rev-vdW-DF2 gives a pseudomorphic W overlayer on Au(111) (remark: the same calculation in r2SCAN+rVV10 missed its lab check on wetting) an energy change per atom on transferring metal from its unstrained bulk to monolayer 1 (negative when it wets) of 1.82 eV, a ΔEf (ML 2) per atom vs. unstrained bulk metal of -0.08 eV, a ΔEf (ML 3) per atom vs. unstrained bulk metal of 0.44 eV, a change in surface energy on adding the first monolayer, relative to the bulk metal of 3.94 J/m2, a monolayer binding energy per adatom, relative to atoms in vacuum, for the first ML (> 0 if bound) of 6.91 eV and an energy per atom to bury the first monolayer beneath the top substrate layer of -0.81 eV.
rev-vdW-DF2 gives a pseudomorphic V overlayer on Mo(110) (remark: the same calculation in r2SCAN+rVV10 missed its lab check on wetting) an energy change per atom on transferring metal from its unstrained bulk to monolayer 1 (negative when it wets) of -0.18 eV, a ΔEf (ML 2) per atom vs. unstrained bulk metal of -0.10 eV, a ΔEf (ML 3) per atom vs. unstrained bulk metal of -0.03 eV, a change in surface energy on adding the first monolayer, relative to the bulk metal of -0.41 J/m2 and an energy per atom to bury the first monolayer beneath the top substrate layer of -0.17 eV.
rev-vdW-DF2 gives a pseudomorphic Al overlayer on clean cubic TaN(100) (remark: the same calculation in r2SCAN+rVV10 missed its lab check on wetting; depends on the slab's thickness, as the crystal is unstable; a soft, vacancy-free slab, unlike the real crystal; the slab's layers can slide, which moves energies by 0.2 eV) an energy change per atom on transferring metal from its unstrained bulk to monolayer 1 (negative when it wets) of 0.03 eV, a change in surface energy on adding the first monolayer, relative to the bulk metal of 0.05 J/m2 and a monolayer binding energy per adatom, relative to atoms in vacuum, for the first ML (> 0 if bound) of 3.32 eV.
r2SCAN+rVV10 predicts that a pseudomorphic W overlayer on Ta(100) (remark: this method missed its lab check on wetting) has an energy change per atom on transferring metal from its unstrained bulk to monolayer 1 (negative when it wets) of 0.73 eV, a ΔEf (ML 2) per atom vs. unstrained bulk metal of 0.13 eV, a ΔEf (ML 3) per atom vs. unstrained bulk metal of 0.26 eV, a change in surface energy on adding the first monolayer, relative to the bulk metal of 1.08 J/m2, a monolayer binding energy per adatom, relative to atoms in vacuum, for the first ML (> 0 if bound) of 7.62 eV and an energy per atom to bury the first monolayer beneath the top substrate layer of -0.81 eV.
RPBE gives the coherent Pt/TiN(100) film-substrate system, with Pt strained to the bare substrate (remark: the same calculation in r2SCAN+rVV10 missed its lab check on wetting; includes a change of the substrate itself) an energy change per atom on transferring metal from its unstrained bulk to monolayer 1 (negative when it wets) of 0.59 eV, a ΔEf (ML 2) per atom vs. unstrained bulk metal of 0.31 eV, a change in surface energy on adding the first monolayer, relative to the bulk metal of 1.06 J/m2 and a monolayer binding energy per adatom, relative to atoms in vacuum, for the first ML (> 0 if bound) of 4.24 eV.
r2SCAN+rVV10 predicts that a pseudomorphic Ag overlayer on bare WC(0001)-W (remark: this method missed its lab check on wetting) has an energy change per atom on transferring metal from its unstrained bulk to monolayer 1 (negative when it wets) of -0.34 eV, a ΔEf (ML 2) per atom vs. unstrained bulk metal of -0.10 eV, a ΔEf (ML 3) per atom vs. unstrained bulk metal of -0.08 eV, a change in surface energy on adding the first monolayer, relative to the bulk metal of -0.74 J/m2 and a monolayer binding energy per adatom, relative to atoms in vacuum, for the first ML (> 0 if bound) of 3.51 eV.
DFT-PBEsol gives the coherent Au/TiN(100) film-substrate system, with Au strained to the bare substrate (remark: the same calculation in r2SCAN+rVV10 missed its lab check on wetting) an energy change per atom on transferring metal from its unstrained bulk to monolayer 1 (negative when it wets) of 0.59 eV, a change in surface energy on adding the first monolayer, relative to the bulk metal of 1.05 J/m2 and a monolayer binding energy per adatom, relative to atoms in vacuum, for the first ML (> 0 if bound) of 3.15 eV.
r2SCAN+rVV10 gives a pseudomorphic Ag overlayer on Rh(110) (remark: this method missed its lab check on wetting; the slab's magnetism may be an artefact) an energy change per atom on transferring metal from its unstrained bulk to monolayer 1 (negative when it wets) of -0.44 eV, a ΔEf (ML 2) per atom vs. unstrained bulk metal of -0.02 eV, a ΔEf (ML 3) per atom vs. unstrained bulk metal of 0.05 eV, a change in surface energy on adding the first monolayer, relative to the bulk metal of -0.70 J/m2, a monolayer binding energy per adatom, relative to atoms in vacuum, for the first ML (> 0 if bound) of 3.61 eV and an energy per atom to bury the first monolayer beneath the top substrate layer of 1.27 eV.